Computed values

zinc-blende boron monophosphide (F-43m), Pt-for-B substitution (Pt_B) by HSE06 hybrid DFT -> shortest Pt–P separation, defect charge 0 2.19 Å, Δr(Pt) from the lattice site, q = 0 0.23 Å, shortest Pt–P separation, defect charge -1 2.19 Å, Δr(Pt) from the lattice site, q = -1 0.18 Å